When Ca$_{2}$Zn$_{3}$Ga in #69 is calculated with r²SCAN, the optical reflectivity R at 450 nm is 60 %, the optical reflectivity R at 550 nm is 67 %, the optical reflectivity R at 633 nm is 78 % and the optical reflectivity R at 650 nm is 79 %. When Sr$_{3}$LaCu$_{2}$O$_{8}$ in #38 is calculated with r²SCAN, the optical reflectivity R at 450 nm is 24 %, the optical reflectivity R at 550 nm is 29 %, the optical reflectivity R at 633 nm is 33 % and the optical reflectivity R at 650 nm is 35 %.